{"formula": "Li4NiSbO6", "sg": "C2", "case": "double counting: following, kelvin: 600", "xc": "PBEsol+DMFT at 600 K with no U on the anions", "relative DMFT spectral weight of the magnetic ions at the poorer gap edge (taken as 0 for no gap or a gap set by a wide band) [%]": 0.0}
{"formula": "Cu3PS4", "sg": "Pmn21", "xc": "HSE", "calculated minimum direct band gap [eV]": 2.34}
{"formula": "KSnP", "sg": "P63mc, #186", "xc": "GGA-PBE", "magnetic moment [μB/atom]": 0.00}
{"formula": "CsCuF3", "sg": "C2/c, #15", "xc": "r²SCAN", "remark": "the magnetic order is undecided", "maximum local magnetic moment [Bohr magnetons]": 0.75, "magnetization [T]": 0.13, "energy advantage of parallel spin alignment over the best alternative arrangement [meV per magnetic atom]": 0.0}
{"formula": "GdPtSb", "sg": "F-43m, #216", "xc": "r2SCAN+rVV10", "volume [A^3/atom]": 24.0}
{"formula": "AgHgTeCl", "sg": "P4/nmm, #129", "xc": "r2SCAN+rVV10", "ΔE_f [eV/atom]": -0.33}
{"formula": "M-YTaO4", "sg": "C2/c, #15", "xc": "r²SCAN", "density [g cm⁻³]": 7.53, "E_hull (compound itself excluded from the hull) [meV per atom]": -62, "energy of cohesion [eV/atom]": 7.47, "lab value": "YTaO4 (phase not stated): density 7.5 g/cm³ (Nb-activated phosphor)"}
{"formula": "CsCoO2", "sg": "I-42d, #122", "case": "element: Co", "xc": "PBEsol+U+V (U and V by linear response)", "PBEsol+U+V max. site moment [Bohr magnetons]": 2.70}
{"formula": "BaRu2Si2", "sg": "I4/mmm, #139", "xc": "r²SCAN", "ΔE_f [eV/atom]": -0.69}
{"formula": "LiCrO(AsO4)", "sg": "Pc, #7", "xc": "r2SCAN+U", "ΔE_f [eV/atom]": -1.80}
{"formula": "Cs2CaO2", "sg": "Ibam, #72", "xc": "r²SCAN", "ΔE_f [eV/atom]": -1.86}
{"formula": "ThNiSi", "sg": "I41md", "xc": "BEEF-vdW", "magnetic moment [μB/atom]": 0.00}
{"formula": "LiCuCo4O8", "sg": "F-43m, #216", "xc": "r²SCAN", "density [g cm⁻³]": 5.68, "energy of cohesion [eV/atom]": 4.73, "DOS at the Fermi level [per eV per atom]": 0.515}
{"formula": "TlCu(CN)2", "sg": "Immm, #71", "xc": "r²SCAN", "volume [A^3/atom]": 20.5}
{"formula": "NbNi6Sb", "sg": "Pmm2, #25", "xc": "r²SCAN", "B_0 [GPa]": 209}
{"formula": "CrIClF", "sg": "Fddd, #70", "xc": "r2SCAN+U", "volume [A^3/atom]": 25.1}
{"formula": "theta-Al2O3", "sg": "C2/m", "xc": "r²SCAN", "density [g cm⁻³]": 3.62, "E_hull (compound itself excluded from the hull) [meV per atom]": 20, "energy of cohesion [eV/atom]": 6.43, "lab value": "density 3600 kg/m³, or 3.6 g/cm³ (θ, approximate value); Al2O3 (phase not stated): cohesive energy 3076 kJ/mol (298.15 K, enthalpy of atomisation at 298 K)"}
{"formula": "Y2Cu2O5", "sg": "Pnn2", "xc": "HSE", "HSE06 band gap [eV]": 3.58}
{"formula": "Mn2Rh2Pd2InSn", "sg": "R-3m, #166", "xc": "r²SCAN", "ΔE_f [eV/atom]": -0.55}
{"formula": "Tl4Au5Te4", "sg": "C2/m, #12", "xc": "GGA-PBEsol", "volume [A^3/atom]": 28.1}
{"formula": "Li2Au2I5Br3", "sg": "P1, #1", "case": "without spin polarization", "xc": "r2SCAN+rVV10", "density [g cm⁻³]": 5.79, "energy of cohesion [eV/atom]": 2.47}
{"formula": "Al2SiO2N2", "sg": "Cmc21", "xc": "r²SCAN", "magnetic moment [μB/atom]": 0.00}
{"formula": "YHSe", "sg": "P-6m2, #187", "xc": "HSE", "calculated E_g [eV]": 2.30}
{"formula": "Cs4Co2Fe2O9", "sg": "P-3", "xc": "r2SCAN+rVV10", "ΔE_f [eV/atom]": -1.59}